Crystal; Space group; System; Theory; Remark; Result
Sc4SiGeO10; I-4m2; -; MGGAC; -; calculated band gap 3.64 eV
TiSiC2; P-4m2; neutral Si vacancy, 32-atom cell; MS-PBEl; doubtful: the moment doesn't fit the electron count, so bands are partly filled on this k-mesh; "net spin moment of the cell 2.666 μB; largest spin moment on one atom 0.230 μB"
Cd3SSe2; P6_3mc, #186; (10-10) facet, 11.0 Å film; LDA; -; ionization potential 5.82 eV
NbW2Mo; Fm-3m, #225; (1 1 0) facet, 9.0 Å film; HSEsol+SOC; -; calculated band gap 0.00 eV
Rh3Co7; Amm2, #38; (1 1 0) facet, 7.8 Å film; HISS; -; magnetic moment 1.69 μB/atom
Sc2Zr3C4; C2/m, #12; Ta_Zr defect (6-fold site), 1 in 9; r²SCAN; -; density of states within about 0.4 eV of the Fermi level 0.322 states/eV per atom
LaYMn4Si4; P4/mmm, #123; vanadium incorporated on the manganese sublattice, 1 in 12; PBEsol; -; substitution energy 0.33 eV
MgHgGePbP4; I-4, #82; -; MS1; -; electron effective mass 0.05 m_e
RuCoNi; Pmm2; (010) surface, 12.5 Å film; PBEsol; -; surface energy 3.01 J/m2
MnAl2; Fddd, #70; -; HSE06; -; "density of states within about 0.4 eV of the Fermi level 0.440 states/eV per atom; spin polarisation near the Fermi level -40.42 %; largest spin moment on one atom 3.444 μB"
Gd2Te3; Pnma, #62; (0 0 1) facet, 11.6 Å film; PBEsol; -; ionization potential 4.48 eV
InAlSe2; C2/c; -; HSE06; -; shortest distance between two atoms 2.398 Å